Simulation summary

LuAgTe2 in I4_1/amd, tetragonal by HSE06 hybrid DFT -> computed lowest direct bandgap 1.85 eV